First-principles data

r2SCAN+rVV10 predicts that P-4m2 HgCdTe2(100) [zincblende (110)] on Pmc2_1 ScAlN2(100) [wurtzite (11-20)] has a work of separation (WoS) of 0.70 J m-2, a shortest nearest-neighbour distance across the interface of 2.18 Å and an interface dipole potential of 1.63 eV.
r2SCAN+rVV10 with HSE06 band edges gives a film of R-3c Zr3O(10-11) on Fm-3m sodium chloride (100) (remark: this method failed a lab check: a barrier's change between two metals on one substrate) a φ_Bn of 1.13 eV and a φ_Bp of 5.55 eV.